SrCaMn4Ge4 (Cmmm, orthorhombic); PET-OMat-S (machine-learned potential); frequency of the lowest Γ-point optical mode (negative values denote imaginary frequencies) 73.27 cm⁻¹
Ni3S (Cmcm, orthorhombic); MACE-MPA-0 (machine-learned potential) (remark: doubtful: it relaxed to a cell whose proportions differ from the given one's by over 8%); frequency of the lowest Γ-point optical mode (negative values denote imaginary frequencies) 65.97 cm⁻¹